First-principles data

formula & space group & system & theory & remark & result & measured \\
\hline
wurtzite aluminum antimonide & - & (0001) in-plane biaxial strain of +2.25%, no out-of-plane cell relaxation & DFT-LDA & - & hole eff. mass (directional harmonic avg.) 0.175 m0; strain energy E$_s$ 11.70 meV/atom; average in-plane stress (σ$_{xx}$ + σ$_{yy}$)/2 (tensile > 0) 2.814 GPa & unstrained AlSb (F-43m): hole mass = 0.39 m_e \\
hexagonal W$_2$CSi & P-6m2, #187 & - & revPBE & - & computed bandgap energy 0.00 eV & - \\
trigonal Pd$_3$AuSn$_2$ & P-3m1, #164 & +2% axial strain in the [1-100] direction & PET-OMat-S (machine-learned potential) & - & mean atomic volume 17.9 Å³/atom & - \\
Al3P2As & P3m1 & - & GGA-PBEsol & - & hole eff. mass (directional harmonic avg.) 0.307 m0; Hill-averaged shear modulus G$_H$ 43.60 GPa; VRH-averaged elastic modulus E 111.0 GPa; elastic stiffness c11 148.5 GPa; elastic stiffness c12 53.04 GPa & - \\
cubic PtCoSi & F-43m, #216 & - & GGA-PBEsol & - & theoretical density 11.00 g/cm³; avg. NN distance r$_{NN}$ 2.401 Å; a-axis lattice constant 5.544 Å; average Co-site bond length (8 nearest neighbors) 2.401 Å & - \\
cubic LiZrAu$_2$ & Fm-3m, #225 & external pressure of 2 GPa & GGA-PBE & - & mean atomic volume 17.8 Å³/atom & - \\
cubic SrRu$_2$SnO$_6$ & Fm-3m, #225 & - & GGA-PBEsol & - & DOS within ~0.2 eV of E$_F$ 0.551 states/eV per atom; electron spin polarization in an energy window around E$_F$ 10.22 %; largest atomic spin magnetic moment 1.029 μB & - \\
trigonal TiSnSe$_4$ & P3m1, #156 & +1.5% axial strain in the [0001] direction & PBE+D3(BJ) & without LO-TO splitting & highest optical phonon frequency at Γ 271 cm⁻¹ & - \\
tetragonal CuSiSb$_2$ & P4/mmm, #123 & external pressure of 2 GPa & PET-OMAD-S (machine-learned potential) & - & mean atomic volume 19.0 Å³/atom & - \\
rhombohedral Na$_2$F$_3$ & R-3c, #167 & - & PET-MAD-S 1.6 (machine-learned potential) & - & ΔH$_f$ -2.20 eV per atom & - \\
MgAu2SiS4 & Pmn21 & - & GGA-PBE & doubtful & hole eff. mass (directional harmonic avg.) 0.712 m0 & - \\
heazlewoodite-type trinickel diselenide & - & - & GGA-PBE & - & DOS within ~0.2 eV of E$_F$ 0.410 states/eV per atom & - \\
cubic diamond (carbon) & - & - & GGA-PBE & - & hole eff. mass (directional harmonic avg.) 0.346 m0 & hole mass = 0.75 m_e (diamond, 298 K) \\
cubic perovskite strontium titanate & - & - & DFT-LDA & doubtful & low-frequency dielectric constant 617.6 & static permittivity = 310 (300 K, at 10-1000 GHz) \\
trigonal MoReP$_2$ & P-3m1, #164 & - & DFT-LDA & - & DOS within ~0.2 eV of E$_F$ 0.444 states/eV per atom & - \\
orthorhombic yttrium orthoaluminate & Imma, #74 & - & DFT-LDA & - & ΔH$_f$ -3.71 eV per atom & YAlO3 (perovskite, Pnma): formation enthalpy = -1813.4 kJ/mol (298 K) \\